CaIrSn3 (I4mm) | r2SCAN | density of states N(E) averaged over approximately EF ± 0.4 eV 0.393 states/eV per atom
Mg4La2NdAg4 (Immm) | PBEsol | volume per atom 24.1 Å³/atom
Sn6S2SeTe3 (C2/m), (010) surface, 6.4 Å film | PBEsol | calculated VBM–CBM gap 0.00 eV
Zr3S (Cmcm), (010) surface plane, 5.0 Å film | PET-MAD-S 1.6 (machine-learned potential) | surface energy per unit area 1.74 J/m^2